α-cristobalite SiO2(101) with 4.9 single silanols per nm², band of the Si-O stretch of OH bonded to Si (one mode per cell) at the reacting site after the step Zr-O-H* + Hf(NMe2)4 → Zr-O-Hf(NMe2)3* + HNMe2 (earlier: ZrCl4 binds at O-H and loses Cl as HCl, then H2O replaces the grafted group's Cl with OH, releasing HCl (three times)), 1.6 nm² cell / rev-vdW-DF2 (remark: such values missed their lab check in r2SCAN+rVV10; the product may have lower forms) / harmonic frequency ω: 963 1/cm